{"formula": "Cu3TaTe4", "sg": "P3m1, No. 156", "xc": "r2SCAN+rVV10", "shear modulus [GPa]": 15, "Young's modulus [GPa]": 40}
{"formula": "β-SiC", "observed": "shear modulus = 168.3 GPa (β, cubic), Young's modulus = 480 GPa (β, zincblende)", "xc": "r2SCAN", "shear modulus [GPa]": 203, "Young's modulus [GPa]": 470}
{"formula": "MnV2F12", "sg": "P21, No. 4", "xc": "r2SCAN+U+rVV10", "shear modulus [GPa]": 13, "Young's modulus [GPa]": 32}
{"formula": "CaLa4Si3O13", "sg": "P-3, No. 147", "xc": "r2SCAN+rVV10", "shear modulus [GPa]": 55, "Young's modulus [GPa]": 144}
{"formula": "NdSiC6", "sg": "P6/mmm, No. 191", "xc": "r2SCAN+rVV10", "shear modulus [GPa]": 73, "Young's modulus [GPa]": 186}
{"formula": "Li3Sc5Co4", "sg": "P4/mmm, No. 123", "xc": "r2SCAN", "shear modulus [GPa]": 32, "Young's modulus [GPa]": 76}
{"formula": "Ba4Sr4Y4Al3SiO17N2F", "sg": "Cm, No. 8", "xc": "r2SCAN", "shear modulus [GPa]": 69, "Young's modulus [GPa]": 172}
{"formula": "BaFe(SO4)2", "sg": "P-1", "xc": "r2SCAN+U", "shear modulus [GPa]": 29, "Young's modulus [GPa]": 71}
{"formula": "TaWCuAl3", "sg": "P63mc, No. 186", "xc": "r2SCAN", "shear modulus [GPa]": 133, "Young's modulus [GPa]": 324}
{"formula": "AgZnBeAlTe4", "sg": "Pc, No. 7", "xc": "r2SCAN+rVV10", "shear modulus [GPa]": 24, "Young's modulus [GPa]": 62}
{"formula": "LiSrLaMg3N4", "sg": "C2/m, No. 12", "xc": "r2SCAN", "shear modulus [GPa]": 78, "Young's modulus [GPa]": 189}
{"formula": "HfTi2N3", "sg": "P63/mmc, No. 194", "xc": "r2SCAN", "shear modulus [GPa]": 186, "Young's modulus [GPa]": 457}